Computed values

Calculations on the band of the Mo-O stretch of O bonded to Ga and Mo (the higher in wavenumber of 2 such; one mode per cell) at the reacting site after the step O-MoO2Cl* + H2O → O-MoO2(OH)* + HCl (earlier: MoO2Cl2 binds at O-H and loses Cl as HCl) on a-InGaZnO4 (6.9 OH/nm²) (1.2 nm² supercell) with r2SCAN+rVV10 (remark: one small patch, and a learned potential made the glass; the product may have lower forms) yield a mean length of the bonds involved in the stretch of 1.735 Å and a Cartesian harmonic force constant k coupling the two atoms along their bond of 39.7 eV/Å².

Calculations on an extra Ni atom in organosilicate glass (SiCOH) with CH2 as a quarter of its bridges (charge +2 e, most stable site in each amorphous cell, cell-averaged) with r2SCAN (remark: this method missed its lab check; the glass is a bond-switching model) yield a distance between Ni and the closest atom of 1.97 Å.

With RPBE//rev-vdW-DF2, we obtain for the SiH3Cl* → SiH2Cl* + H* step on a CoSi(100) slab with Co/Si termination and 2.6 acac per nm² already adsorbed (1.56 nm² cell, acac: acetylacetonate) (remark: the barrier may be too high, as the path starts above the reactants' lowest state; the reactant is unbound in this method, so this means little) an ETS − EIS, with the adsorbed reactant as initial state of 0.59 eV.

With HSE06, we obtain for Be on Ga's site next to Sn on Ga's site in beta-Ga2O3 (C2/m) (charge +1, spin 1/2, on the Ga site with 4 O at a mean 1.84 Å and the Ga site with 6 O at a mean 2.00 Å, about Cs symmetry) a net unpaired spin on all beryllium atoms combined of -0.01 electrons, a net unpaired spin on all gallium atoms combined of -0.01 electrons, a net unpaired spin on all oxygen atoms combined of 1.02 electrons and a net unpaired spin on all tin atoms combined of 0.00 electrons.

Calculations on a surface Hf atom (bonded to 3 O, 4 F and H; 2.2 Å below the adsorbate-free surface's top heavy atom) beside intact adsorbed ZnEt2 on fluorinated monoclinic HfO2(-111), with 18.3 F per nm² (coverage 0.76 per nm²) with r2SCAN ΔSCF on r2SCAN+rVV10 geometries (remark: its lab check passed, but had no case like this; the surface is metastable, as it has a lower form; its calibration, in a metal, may not carry over; a bond of the surface opens; less sure, as electrons probably drifted into a level that the hole pulls down; less sure for a transition metal in a compound) yield a binding energy Eb of the hafnium 4f7/2 level with respect to the vacuum level of the surface without adsorbates (calibrated to one measured line) of 24.45 eV.

With LAK on r2SCAN geometries, we obtain for an O atom (bonded to 1 In, 1 Ga and 2 Zn at 1.98 to 2.15 Å) in a-InGaZnO (In:Ga:Zn = 2:1:3) (quenched structure 3, no defects) (remark: such values missed their lab check; a learned potential made the glass; the sign means little, as η is near 1) a nuclear quadrupole coupling constant C_Q of ¹⁷O of 2.31 MHz.

Calculations on the etch step (*N)2SiF2 + HCl(g) → (*N)SiClF2 + *NH (HCl breaking the Si-N back bond; once the site has reacted with 1 HF; the site also has a dative bond to *NH2) on β-Si3N4(0001) with 6.0 NH2 and 6.0 NH per nm² (1.50 nm² cell) with r2SCAN+rVV10 (remark: not checked against measurements; other bonds change too) yield an E_rxn at the lowest-energy site found, separated reactants → product of -1.06 eV.

With HSE06, we obtain for a Ga dangling bond with three N back-bonds plus an added O atom near the interface between Si3N4 and the polar faces of GaN (0.6 Å inside GaN from interface 1, Si3N4/GaN on the (0001) Ga face) (remark: one site in one model; the site was built around H, so may be tight; a lower structure may be missing; the passivant also bonds to other atoms; not checked against measurements) a passivation energy referenced to molecular O2 (negative = exothermic, EF at mid-gap of GaN) of -2.68 eV and a passivation reaction energy (negative if exothermic) from H2O, releasing H2 (Fermi level at mid-gap of GaN) of -0.07 eV.

With ωB97M-V//ωB97X-D3(BJ), we obtain for gaseous Co(SiH3)(CO)3 (name: tricarbonyl(silyl)cobalt) a ΔE_relax (cation, neutral geometry → rearranged cation geometry) of -0.79 eV and an E_anion(relaxed) − E_anion(vertical attachment) for an anion that rearranges of -1.20 eV.

Calculations on gaseous Fe(chd)(CO)3 (name: tricarbonyl(1,3-cyclohexadiene)iron) with ωB97X-D3(BJ) yield a stockholder (Hirshfeld) charge on Fe of 0.00 e, a Hirshfeld charge on the 1,3-cyclohexadiene ligand of 0.00 e, a lowest carbonyl ligand Hirshfeld charge q(CO) of -0.01 e and a maximum Hirshfeld partial charge among the CO ligands of 0.00 e.

Calculations on the reaction W((CH3)3CN)2(N(CH3)2)2(g) + 2 (CH3)2NNH2(g) → W(s) + 4 HN(CH3)2(g) + 3 CH3NCH2(g) + CH3CN(g) with ωB97M(2) with measured sublimation enthalpies (remark: the same calculation in ωB97M-V missed its lab check) yield a heat of reaction at 298 K (ΔH) of 3.27 eV.

With HSE06 on r2SCAN geometries, we obtain for the O atom (of those within 4 Å) whose 1s level changes most at an O vacancy holding one H (charge +1) in amorphous In-Ga-Zn oxide (In:Ga:Zn = 4:1:1) (remark: such values missed their lab check; a learned potential made the glass; some sites include a lasting rearrangement of the glass) a ¹⁷O NMR quadrupolar coupling magnitude abs(C_Q), averaged over 21 sites of 3.64 MHz, a lowest absolute value of C_Q(¹⁷O) across 21 sites of 0.85 MHz, a maximum magnitude of the ¹⁷O quadrupolar coupling constant C_Q over 21 sites of 6.23 MHz, a site-to-site variation in the absolute ¹⁷O quadrupole coupling constant C_Q (1σ, 21 sites) of 1.57 MHz, a ¹⁷O C_Q magnitude (mean of the 4 sites with 2 In and 1 Ga neighbors) of 5.18 MHz and an average absolute quadrupolar coupling constant C_Q of O-17, 3 sites bonded to 3 In of 4.48 MHz.

With r2SCAN, we obtain for Ru (Fm-3m) (in hydrostatic tension) (remark: run without spin, though a magnetic state lies lower at the highest stress; past the first instability in r2SCAN) a length of the most stretched Ru–Ru bond at 16% mean linear strain of 3.104 Å and a length of the most stretched Ru–Ru bond at 18% mean linear strain of 3.158 Å.

Calculations on an In atom (with a share of the trapped electrons; neighbours O at 2.08, 2.20, 2.24 and 2.25 Å; nearest metal Zn at 2.71 Å; 2.08 Å from the defect) at an O vacancy (charge 0; the missing O was bonded to 3 In and 1 Zn; nearest metals Zn at 1.6 Å, In at 2.1 Å, In at 2.3 Å, In at 2.8 Å and In at 2.9 Å) in a-InGaZnO (In:Ga:Zn = 5:1:6) with LAK on r2SCAN geometries (remark: such values missed their lab check, which had only other elements; a learned potential made the glass) yield an indium-115 quadrupolar coupling C_Q of -248 MHz and a η (EFG) of 0.67.

With HSE06 on r2SCAN+rVV10 geometries, we obtain for layered hexagonal (held flat) GaN with Gd on 33.3% of the cation sites (clamped to the wurtzite phase's (0001) plane at -3% biaxial strain, one quasi-random Ga32Gd16N48 cell) (remark: not checked against measurements; 4f levels left out) a valence-band maximum (VBM) position vs. that of the WZ film, with energies lined up at the anions of 0.47 eV and an E_CBM − E_CBM(wurtzite film), aligned at the anions of -0.48 eV.

With ωB97X-D3(BJ), we obtain for the gas-phase ligand exchange SiH2(CH3)(N(CH3)2) + SiH4 → SiH3N(CH3)2 + SiH3CH3 a length of the new silicon–hydrogen bond in the first reaction product of 1.49 Å, a Mayer bond index for the Si-H bond formed in the first product of 0.95, a Hirshfeld charge of Si in the first product of 0.34 e, a length of the newly formed Si–C bond in the second product of 1.87 Å, a Mayer bond order of the second product's new silicon–carbon bond of 1.10 and a Hirshfeld charge on Si in the second product of 0.31 e.

With RPBE, we obtain for Bi substituting for Au at the Σ7 (321)[-111] symmetric tilt grain boundary in fcc Au (Bi boundary coverage Γ = 1/(0.32 nm²), extension normal to the boundary at 0 K with the in-plane lattice clamped, bicrystal with 44 sites, least width 5.1 Å and 12 Å between adjacent boundaries) (remark: not checked against measurements; a rearranged structure's, as its atoms slid first; usually a few % past an instability) a highest normal stress reached in ideal tensile deformation of 5.5 GPa.

Calculations on the (F_O + H_i) complex in α-quartz GeO2 (charge +1, spin 1/2, about C1 symmetry, nucleus: O with 2 Ge at 1.77 to 1.78 Å, 2.42 Å from the atom with the most spin) with PBEsol on HSE06 geometries (remark: this charge is never the stable one; the sign means little, as η is near 1) yield a quadrupolar coupling constant χ of oxygen-17 of 6.53 MHz.

Calculations on a C atom (in C6H8N, which has no bond to the surface; bonded to H and 2 C; one of 5 alike) of reacted aniline (turned into C6H8N (with H from the slab, with no bond to the surface)) on hydroxylated α-Al2O3(0001), with 5.1 terminal OH and 5.1 bridging OH per nm² (coverage 0.73 per nm²) with PBEsol ΔSCF on r2SCAN+rVV10 geometries (remark: other products may be lower) yield a binding energy Eb of the carbon 1s level with respect to the vacuum level of the surface without adsorbates (calibrated to one measured line) of 291.22 eV.

Calculations on the reaction Si-O + HCl → Si-Cl + H-O of one molecule with one Si-O bond in amorphous SiO2 of ordinary density, built by bond switching (at one 1.61 Å bond picked as typical, with the attacked Si bonded to 4 O, and the leaving O to 2 Si at an angle of 146° to the bond) with transition-state theory on r2SCAN+rVV10 (remark: not checked against measurements; the glass is a bond-switching model; the attacked bond doesn't fully break; no tunnelling or back reaction) yield a pre-exponential factor including the ZPE term at 900 °C (log10 of the value in s⁻¹) of 12.3.

With harmonic transition-state theory on optB88-vdW//rev-vdW-DF2, we obtain for SiH2Cl2(ads) → SiHCl2(ads) + H(ads) over Cp-precovered (1.9 per nm²) Ni/Si-terminated NiSi(111) (1.54 nm² surface supercell) (remark: the same calculation in rev-vdW-DF2 missed its lab check on clean surfaces' barriers; an adsorbed state may be short-lived; getting through the layer probably has a higher barrier; no saddle, as the path falls straight to the products) a base-10 logarithm of the forward reaction rate constant in s⁻¹ at 200 °C of 10.9, a base-10 logarithm of the forward reaction rate constant in s⁻¹ at 300 °C of 11.0 and a base-10 logarithm of the forward reaction rate constant in s⁻¹ at 400 °C of 11.0.

With LDA on rescaled PBEsol geometries, we obtain for a kink in the step along [1-10] on the (110) surface of Ir (Fm-3m) (unreconstructed, from the vicinal (10 11 -2) surface with kinks 10.8 Å apart and terraces 10.1 Å wide) (remark: the same calculation in r2SCAN+rVV10 missed its lab check; not converged with the slab's thickness or the k-mesh) an estimated mean separation of thermally excited kinks (25 °C, independent-kink approximation) of 290000 nm, an estimated mean separation of thermally excited kinks (200 °C, independent-kink approximation) of 1300 nm and an estimated mean separation of thermally excited kinks (400 °C, independent-kink approximation) of 86 nm.

Calculations on rutile TiO2 with 2 Sc for Ti and 1 O vacancy in 8 formula units (lowest arrangement found, (110) film clamped to the lattice of SnO2, space group Cm, the ideal rutile cell's axes a ≤ b) with r2SCAN+rVV10 (remark: not checked against measurements; for one orientation of the dopants; the film keeps a shear from its dopants' order) yield an a-axis length of 4.604 Å, a lattice constant b of 4.653 Å and a unit-cell edge length c of 3.203 Å.

Calculations on one triplet O2 molecule in glassy Zr2Al2O7 (at one cell's bottleneck, in a ring of 4 Al, 3 Zr and 7 O atoms, centred 1.49 Å from the nearest atom of the undisturbed glass, closest contact O to Al 2.04 Å) with r2SCAN+rVV10 (remark: a learned potential made the glass; bonds of the glass change; the search can miss sites where the gas takes an electron or reacts; for the intact gas, which may also react with the glass; the gas is partly an ion, which semilocal DFT favours; a lower path may be missing) yield a distance covered in the barrier-crossing hop of 2.0 Å, a largest net host-atom displacement for the hop across the barrier of 1.4 Å, an energy barrier for that single jump from its higher-energy side at coarser settings of 1.23 eV and a ΔE‡ for that one hop from the deeper to the shallower site (coarser settings) of 1.34 eV.